Calculated properties

Within binary-encounter-Bethe (BEB) theory on G0W0 levels//ωB97X-D3(BJ), gaseous Ru(allyl)Cl(CO)3 (name: (allyl)tricarbonylchlororuthenium) (remark: not checked against measurements) is found to have a total electron-impact ionization cross section at 10 eV of 0.215 Å², a total electron-impact ionization cross section at 12 eV of 1.58 Å², a total electron-impact ionization cross section at 15 eV of 4.17 Å², a total electron-impact ionization cross section at 20 eV of 9.26 Å², a total electron-impact ionization cross section at 30 eV of 17.4 Å² and a total electron-impact ionization cross section at 50 eV of 24.3 Å².
gaseous RhS2 (name: rhodium disulfide) was studied in binary-encounter-Bethe (BEB) theory on Hartree-Fock orbitals with an ωB97M-V threshold (remark: not checked against measurements; its ionization threshold is unsure; Hartree-Fock's electronic state differs from DFT's, so it's rougher; a ground state's spin is unsure; a species has a lower, rearranged form), where its total electron-impact ionization cross section at 10 eV equals 0.202 Å².
gaseous MoCl (name: molybdenum monochloride) was studied in binary-encounter-Bethe (BEB) theory on G0W0 levels//ωB97X-D3(BJ) (remark: not checked against measurements), where its total electron-impact ionization cross section at 10 eV equals 0.574 Å², its total electron-impact ionization cross section at 12 eV equals 1.60 Å², its total electron-impact ionization cross section at 15 eV equals 3.59 Å², its total electron-impact ionization cross section at 20 eV equals 6.06 Å², its total electron-impact ionization cross section at 30 eV equals 8.79 Å² and its total electron-impact ionization cross section at 50 eV equals 10.5 Å².
Within binary-encounter-Bethe (BEB) theory on G0W0 levels//ωB97X-D3(BJ), gaseous BBr3(OMe2) (name: tribromo(dimethyl ether)boron) (remark: not checked against measurements) is found to have a total electron-impact ionization cross section at 10 eV of 0.0894 Å², a total electron-impact ionization cross section at 12 eV of 1.72 Å², a total electron-impact ionization cross section at 15 eV of 4.94 Å², a total electron-impact ionization cross section at 20 eV of 10.2 Å², a total electron-impact ionization cross section at 30 eV of 17.2 Å² and a total electron-impact ionization cross section at 50 eV of 22.2 Å².
Within binary-encounter-Bethe (BEB) theory on G0W0 levels//ωB97X-D3(BJ), gaseous HfCl3(Me-amd) (name: trichloro(N,N'-dimethylacetamidinato)hafnium) (remark: not checked against measurements) is found to have a total electron-impact ionization cross section at 10 eV of 0.134 Å², a total electron-impact ionization cross section at 12 eV of 0.846 Å², a total electron-impact ionization cross section at 15 eV of 4.42 Å², a total electron-impact ionization cross section at 20 eV of 11.2 Å², a total electron-impact ionization cross section at 30 eV of 20.7 Å² and a total electron-impact ionization cross section at 50 eV of 28.2 Å².
gaseous SiCpH (name: (cyclopentadienyl)hydridosilicon) was studied in binary-encounter-Bethe (BEB) theory on G0W0 levels//ωB97X-D3(BJ) (remark: not checked against measurements), where its total electron-impact ionization cross section at 10 eV equals 0.657 Å², its total electron-impact ionization cross section at 12 eV equals 1.91 Å², its total electron-impact ionization cross section at 15 eV equals 3.95 Å², its total electron-impact ionization cross section at 20 eV equals 7.57 Å², its total electron-impact ionization cross section at 30 eV equals 12.5 Å² and its total electron-impact ionization cross section at 50 eV equals 16.0 Å².